DFT results

compound, system, method, remark, initial-state O 1s core-level shift (CLS) from the mean O binding energy in the defect-free film [eV], initial-state O 1s core-level binding energy shift relative to the same atom in the defect-free structure [eV]
amorphous InGaZnO4, "O atom (bonded to 2 Ga and 2 Zn; 3.14 Å from the defect) at an O vacancy (charge 0; the missing O was bonded to 1 In and 3 Ga; nearest metals Ga at 1.8 Å, Ga at 2.3 Å, Ga at 2.3 Å, In at 2.4 Å and Ga at 3.6 Å)", r²SCAN, not checked against measurements; a learned potential made the glass; it may ionize in a larger cell; with the core hole its sign may differ, 0.28, 0.03